DFT results

formula; symmetry; theory; result
Sr2AuZn4Si3; P-4m2; DFT-r2SCAN; "unsigned quadrupole coupling constant (QCC) of Au 128 MHz; Au NQR frequency ν_NQR (highest line) 63.9 MHz"
tetragonal Sc2PtAu; P4/mmm, No. 123; DFT-r2SCAN; "unsigned quadrupole coupling constant (QCC) of Au 4.74 MHz; Au NQR frequency ν_NQR (highest line) 2.37 MHz"
monoclinic Ba2PdAu; P2_1/m, No. 11; DFT-r2SCAN; "unsigned quadrupole coupling constant (QCC) of Au 251 MHz; Au NQR frequency ν_NQR (highest line) 128 MHz"
tetragonal YRhIr2B; P4/mmm, No. 123; DFT-r2SCAN; "unsigned quadrupole coupling constant (QCC) of Ir 293 MHz; Ir NQR frequency ν_NQR (highest line) 149 MHz"
orthorhombic BaAuBi3; Pmn2_1, No. 31; r2SCAN+rVV10; "unsigned quadrupole coupling constant (QCC) of Au 105 MHz; Au NQR frequency ν_NQR (highest line) 58.3 MHz"
hexagonal La2Au3As3; P6_3/mcm, No. 193; r2SCAN+rVV10; "unsigned quadrupole coupling constant (QCC) of Au 593 MHz; Au NQR frequency ν_NQR (highest line) 300 MHz"
orthorhombic CaLaRhPt; Amm2, No. 38; DFT-r2SCAN; "unsigned quadrupole coupling constant (QCC) of La 13.9 MHz; La NQR frequency ν_NQR (highest line) 2.80 MHz; Vzz at the Pt nucleus -17.3 ×10²¹ V/m²; EFG asymmetry parameter η at the Pt site 0.96"
NiIr2; P-3m1; DFT-r2SCAN; "unsigned quadrupole coupling constant (QCC) of Ir 44.5 MHz; Ir NQR frequency ν_NQR (highest line) 22.3 MHz"
tetragonal SrIr2Zn9; I4_1/amd, No. 141; DFT-r2SCAN; "unsigned quadrupole coupling constant (QCC) of Ir 295 MHz; Ir NQR frequency ν_NQR (highest line) 157 MHz"
orthorhombic ScIrSb; Pnma, No. 62; DFT-r2SCAN; "unsigned quadrupole coupling constant (QCC) of Ir 202 MHz; Ir NQR frequency ν_NQR (highest line) 101 MHz"
monoclinic Rb2OsBr4Cl2; C2/m, No. 12; r2SCAN+rVV10; "unsigned quadrupole coupling constant (QCC) of Os 479 MHz; Os NQR frequency ν_NQR (highest line) 241 MHz"
tetragonal Ca2Pt4Zn3Al; P-4m2, No. 115; DFT-r2SCAN; "unsigned quadrupole coupling constant (QCC) of Al 0.209 MHz; Al NQR frequency ν_NQR (highest line) 0.063 MHz"